Ba2ZrO4 in Pbam
functional: r2SCAN
electron effective mass m*: 0.67 mₑ

RbKCdBr4 in P21/m
functional: r²SCAN+rVV10
electron effective mass m*: 0.44 mₑ

Cs2GeVF6 in Fm-3m
functional: r²SCAN+U
electron effective mass m*: 0.86 mₑ

CuFeBr4 in C2221
functional: r²SCAN+U+rVV10
electron effective mass m*: 7.40 mₑ

C4H6O3 in P21/c
functional: r²SCAN+rVV10
electron effective mass m*: 2.70 mₑ

RbNpS2 in R-3m
functional: r²SCAN+rVV10
electron effective mass m*: 0.45 mₑ

RhSnSbO6 in P42nm
functional: r2SCAN
electron effective mass m*: 0.46 mₑ

silver hydrosulfide in Aem2
functional: r²SCAN+rVV10
electron effective mass m*: 0.49 mₑ

Ba2CaSeO6 in Fm-3m
functional: r2SCAN
electron effective mass m*: 0.57 mₑ

Y6RhO12 in R-3
functional: r2SCAN
electron effective mass m*: 19.00 mₑ

CuSeO4 in C2221
functional: r2SCAN
electron effective mass m*: 8.80 mₑ

GaSiSe3 in P-31m
functional: r²SCAN+rVV10
electron effective mass m*: 0.27 mₑ